## cubic AlP, chromium substitutional on aluminum (CrAl), charge state +1, 2 unpaired electrons
HSE06 hybrid DFT results
shortest Cr–P distance around Cr (×4): 2.34 Å
Cr–P stretching force constant for the 4 nearest P neighbors: 6.8 eV/Å²